Calculated properties

DFT (r2SCAN) gives Zr2SnSTe4Se (Cm) (remark: doubtful: it relaxed to a cell whose proportions differ from the given one's by over 8%) a transverse speed of sound in a polycrystal of 1.461 km/s and an elastic Debye temperature of 152.6 K.
EAM (force field) predicts that TiAlMo12 (P2/m) has a transverse speed of sound in a polycrystal of 3.333 km/s and an elastic Debye temperature of 440.3 K.
PET-OMat-S (machine-learned potential) gives the Mn-Fe-Pt-Ni compound MnFe3Pt4Ni5 (Cm) a transverse speed of sound in a polycrystal of 2.394 km/s and an elastic Debye temperature of 340.1 K.
PET-MAD-S 1.6 (machine-learned potential) predicts that YLa5P2S4 (P1) has a transverse speed of sound in a polycrystal of 2.902 km/s and an elastic Debye temperature of 326.3 K.
SevenNet-0 (machine-learned potential) gives HfZn2GeO6 (R3) a transverse speed of sound in a polycrystal of 2.135 km/s and an elastic Debye temperature of 322.2 K.
optB88-vdW gives Be3Li6Si2Ge (Imm2) a transverse speed of sound in a polycrystal of 4.938 km/s and an elastic Debye temperature of 704.0 K.
SevenNet-l3i5 (machine-learned potential) predicts that ScLu2Mg3N3O3 (C2/m) has a transverse speed of sound in a polycrystal of 4.095 km/s and an elastic Debye temperature of 596.4 K.
DFT (PBEsol) predicts that potassium tin tribromide (KSnBr3) (Cmcm) has a transverse speed of sound in a polycrystal of 1.345 km/s and an elastic Debye temperature of 140.2 K.